DFT results

Calculations on Ga3AlO6 (R3) (-0.8% biaxial strain in the (0001) plane) with PET-OMAD-S (machine-learned potential) yield a volume of 9 Å3/atom.
With GGA-PBE, we obtain for Na3SbSeS3 (R3m, No. 160) ((0001) plane strained biaxially by -2.25%, remaining dimensions unchanged) a direction-averaged hole mass m_h (harmonic mean) of 0.913 m_e, a strain energy per atom of 3.806 meV per atom and a mean in-plane normal stress in the tension-positive convention of -1.165 GPa.
Calculations on RbInTe2 (I4/mcm) with GGA-PBE (remark: doubtful: it includes the strain energy of another functional's geometry) yield a formation energy per atom of -0.7 eV/atom.
Calculations on Al2GaAs3 (P3m1, No. 156) (uniaxially strained by +0.8% along [1-100]) with GGA-PBEsol (remark: doubtful) yield a mean electronic dielectric constant ε_∞ of 11.05 and a mean long-wavelength refractive index of 3.325.
Calculations on HfTi2V2N5 (R-3m) with GFN1-xTB (tight binding) (remark: doubtful: it relaxed to a cell whose proportions differ from the given one's by over 8%; without LO-TO splitting) yield an ω_max(Γ) of 495 cm-1.
Calculations on CuGaInO4 (R3m, No. 160) (uniaxially strained by +1% along [0001]) with GGA-PBEsol yield a calculated bandgap energy of 0.0 eV.
Calculations on alpha-molybdenum disilicide with revPBE yield an electronic DOS g(E_F) of 0.083 states/eV per atom and a relative energy E_rel (reference: P6222 structure) of -26.57 meV per atom.
With GGA-PBEsol, we obtain for ordered Sc0.25In0.25Al0.5N (I-4, No. 82) (uniaxially strained by -1.2% along [001]) (remark: without LO-TO splitting) an ω_max(Γ) of 671 cm-1.